Computed values

| formula | symmetry | case | method | remark | ΔE<sub>f</sub> [eV per atom] |
|---|---|---|---|---|---|
| tetragonal ordered Mg<sub>0.5</sub>Cd<sub>0.5</sub>SiAs<sub>2</sub> | I-4 | - | LDA | doubtful: it includes the strain energy of another functional's geometry | -0.2 |
| CsKNa2Au4 | Pmmm | 2 + 2 superlattice | PBEsol | - | -0.2 |